According to r2SCAN, Y3AgN [No. 221] has an atomic volume of 22.0 Å^3/atom.

According to r²SCAN+rVV10, CsBaBi(100) surface [No. 62] has an IP of 2.24 eV.

According to r2SCAN, Hf2TcGa2(110) surface [No. 127] has a surface formation energy of 2.30 J m-2.

At the HSE06 level, DySnSbO6 [P312] (remark: 4f levels left out) shows a calculated smallest direct band-gap energy Eg,dir of 5.02 eV and a calculated E_gap with SO coupling of 4.88 eV.

According to r²SCAN+rVV10, diyttrium carbide electride [No. 166] has a largest local moment of 0.02 μB, a μ0M of 0.05 T and a spin polarization ratio at the Fermi energy (absolute value) of 7 %.

According to r2SCAN, Nb3Si2(211) surface [No. 127] has a H2O adsorption energy ΔE_ads in the molecular state from r2SCAN of -1.18 eV.

At the the study of a defect in HSE06 (with r²SCAN's lattice and size correction) level, a Mn-for-Cd substitution (MnCd) in Cd2OS [No. 122] shows an EC − ED (HSE06) of 0.90 eV and a HSE06 trap depth of the deepest defect level, relative to the nearest band edge of 0.44 eV.

At the r2SCAN level, O in an interstitial position (O_i) in La2NiGa [No. 11] shows a binding energy of a single interstitial O atom of 4.98 eV, a ΔV_rel(O_i) of 9.4 Å^3 and a M_tot(host cell + one O atom) − M_tot(host cell) of 0.00 μB.